ωB97M-V//ωB97X-D3(BJ) predicts that the gas-phase dissociation SnPhCl3 → SnCl3 + Ph (remark: not checked against measurements) has a BDE(0 K) of 3.29 eV.
PBE0-D3(BJ)//ωB97X-D3(BJ) gives the gas-phase dissociation Zn(OtBu) → Zn + OtBu (remark: not checked against measurements) a BDE(0 K) of 1.22 eV.
r2SCAN-D4//ωB97X-D3(BJ) predicts that gas-phase ZrF(NH₂) fragmentation yielding ZrF and NH₂ (remark: not checked against measurements; a ground state's spin is unsure) has a BDE(0 K) of 4.32 eV.
ωB97M-V//ωB97X-D3(BJ) predicts that the gas-phase dissociation Ge(allyl)Me3 → Ge(allyl)Me2 + CH3 (remark: not checked against measurements) has a BDE(0 K) of 3.42 eV.
PBE0-D3(BJ)//ωB97X-D3(BJ) predicts that gas-phase WCl₅(NH₂) fragmentation yielding WCl₅ and NH₂ (remark: not checked against measurements) has a BDE(0 K) of 2.25 eV.
r2SCAN-D4//ωB97X-D3(BJ) predicts that PH₂(NCO) → PH(NCO) + H (gas phase) (remark: not checked against measurements) has a BDE(0 K) of 3.07 eV.
r2SCAN-D4//ωB97X-D3(BJ) gives the gas-phase dissociation Nb(NtBu)(NEt2)2 → Nb(NEt2)2 + NtBu (remark: not checked against measurements) a BDE(0 K) of 5.18 eV.
B2GP-PLYP-D3(BJ)//ωB97X-D3(BJ) predicts that the gas-phase dissociation GeCl3(OSiMe3) → GeCl3 + OSiMe3 (remark: not checked against measurements) has a BDE(0 K) of 4.56 eV.
r2SCAN-D4//ωB97X-D3(BJ) gives gas-phase YBr₂(NH₂) fragmentation yielding YBr₂ and NH₂ (remark: not checked against measurements) a BDE(0 K) of 4.22 eV.
B2GP-PLYP-D3(BJ)//ωB97X-D3(BJ) gives the gas-phase dissociation Hthd → thd + H (parent molecule: 2,2,6,6-tetramethyl-3,5-heptanedione (enol), thd: the neutral radical of the 2,2,6,6-tetramethyl-3,5-heptanedionato ligand) (remark: not checked against measurements) a BDE(0 K) of 4.16 eV.
B2GP-PLYP-D3(BJ)//ωB97X-D3(BJ) predicts that the gas-phase dissociation SiMe2(NHtBu) → SiMe(NHtBu) + CH3 (remark: not checked against measurements) has a BDE(0 K) of 1.99 eV.
r2SCAN-D4//ωB97X-D3(BJ) predicts that WI₅ → WI₄ + I (gas phase) (remark: not checked against measurements) has a BDE(0 K) of 1.17 eV.
r2SCAN-D4//ωB97X-D3(BJ) predicts that gas-phase Ir(CO)(NO) fragmentation yielding Ir(CO) and NO (remark: not checked against measurements) has a BDE(0 K) of 3.03 eV.
ωB97M-V//ωB97X-D3(BJ) gives the gas-phase dissociation ZnCl2(NCMe) → ZnCl(NCMe) + Cl (NCMe: acetonitrile) (remark: not checked against measurements) a BDE(0 K) of 4.61 eV.
r2SCAN-D4//ωB97X-D3(BJ) predicts that the gas-phase dissociation SiH3Et → SiH3 + C2H5 (remark: not checked against measurements) has a BDE(0 K) of 3.24 eV.
CCSD(T)//ωB97X-D3(BJ) gives SbCl₃(NH₃) → SbCl₂(NH₃) + Cl (gas phase) (remark: not checked against measurements) a BDE(0 K) of 3.45 eV.
PBE0-D3(BJ)//ωB97X-D3(BJ) predicts that the gas-phase dissociation GeF4(thf) → GeF3(thf) + F (thf: tetrahydrofuran) (remark: not checked against measurements) has a BDE(0 K) of 5.08 eV.
B2GP-PLYP-D3(BJ)//ωB97X-D3(BJ) gives the gas-phase dissociation GaH2Ph → GaH2 + Ph (remark: not checked against measurements) a BDE(0 K) of 3.81 eV.
ωB97M-V//ωB97X-D3(BJ) predicts that Ge₂H₄ → GeH₂GeH + H (gas phase) (parent molecule: digermene) (remark: not checked against measurements) has a BDE(0 K) of 2.71 eV.
PBE0-D3(BJ)//ωB97X-D3(BJ) gives TaO(NH₂)₂ → Ta(NH₂)₂ + O (gas phase) (remark: not checked against measurements) a BDE(0 K) of 8.20 eV.
B2GP-PLYP-D3(BJ)//ωB97X-D3(BJ) gives the gas-phase dissociation PH(OMe) → P(OMe) + H (remark: not checked against measurements) a BDE(0 K) of 3.03 eV.
PBE0-D3(BJ)//ωB97X-D3(BJ) predicts that the gas-phase dissociation IrCp(CO)(N2) → Ir(CO)(N2) + Cp (remark: not checked against measurements) has a BDE(0 K) of 3.49 eV.
PBE0-D3(BJ)//ωB97X-D3(BJ) predicts that the gas-phase dissociation EtNH2 → C2H5 + NH2 (parent molecule: ethylamine) (remark: not checked against measurements) has a BDE(0 K) of 3.48 eV.
ωB97M-V//ωB97X-D3(BJ) gives the gas-phase dissociation CuH(dmap) → CuH + dmap (dmap: 1-dimethylamino-2-propoxo) (remark: not checked against measurements) a BDE(0 K) of 2.66 eV.